Computed values

According to r2SCAN, an O vacancy close to the o-Hf₀.₅Zr₀.₅O₂(100)/a-Al₂O₃ heterointerface (distance to interface 1 = 2.3 Å, in a-Al₂O₃, Al coordination number 3) (remark: one site in one model; shallow levels aren't counted; a lower structure may be missing) has a most stable charge state for EF at the valence band maximum of orthorhombic Hf₀.₅Zr₀.₅O₂ of 2 e and an equilibrium defect charge state for EF at the orthorhombic Hf₀.₅Zr₀.₅O₂ CBM of 0.00 e.